First-principles data

## WMoS2Se2 (Cm), sheet, 1 layer
SevenNet-l3i5+D3(BJ) (machine-learned potential) results
formation enthalpy: -0.70 eV atom⁻¹

## zircon-type scandium(III) phosphate
r²SCAN+rVV10 results
remark: doubtful: it includes the strain energy of another functional's geometry
formation enthalpy: -3.28 eV atom⁻¹

## Cs1 F4 H2 K1 (No. 97)
r2SCAN meta-GGA results
remark: doubtful: it includes the strain energy of another functional's geometry
formation enthalpy: -2.37 eV atom⁻¹

## Sr4ZrSn3O12 (P4/m)
DFT (PBE) results
formation enthalpy: -2.47 eV atom⁻¹

## Cd1 S1 Se1 Zn1 (No. 160)
DFT (PBEsol) results
formation enthalpy: -0.63 eV atom⁻¹

## MnFe2Co (P2/m)
r2SCAN meta-GGA results
remark: doubtful: it includes the strain energy of another functional's geometry
formation enthalpy: 0.02 eV atom⁻¹

## Ge3 Pb1 S1 Se1 Te2 (No. 6)
PET-OMat-S (machine-learned potential) results
remark: doubtful: it includes the strain energy of another functional's geometry
formation enthalpy: -0.20 eV atom⁻¹

## Hg1 In1 Pt1 (No. 131)
DFT (PBE) results
remark: doubtful: it includes the strain energy of another functional's geometry
formation enthalpy: -0.21 eV atom⁻¹